Formula & Symmetry & Case & Method & Result \\
\hline
sodium tin arsenide NaSnAs & P3m1, no. 156 & - & r2SCAN & energy of formation -0.41 eV/atom \\
V2RhC & R3m & - & r2SCAN & energy of formation -0.56 eV/atom \\
KAu$_{2}$PSe$_{4}$ & I222, no. 23 & - & BEEF-vdW & mean electron mass 0.36 m_e \\
ZrMn2 & I4/mmm & on the lattice of VMn2 & PBEsol & lowest optical phonon at the zone centre (negative if imaginary) 202.2 cm⁻¹ \\
NbRh3Ge2 & P4/mmm & - & RPA@r²SCAN & energy of formation -0.40 eV/atom \\
HfZr$_{2}$Ir$_{6}$Pt$_{3}$ intermetallic & C2/m, no. 12 & - & TPSS & density of states within about 0.4 eV of the Fermi level 0.516 states/eV per atom \\
ScPtZn intermetallic & I4mm, no. 107 & - & HSE06 & computed band gap 0.00 eV \\
ordered HgSe$_{0.75}$Te$_{0.25}$ & Cm, no. 8 & - & PBEsol & lowest optical phonon at the zone centre (negative if imaginary) 16.34 cm⁻¹ \\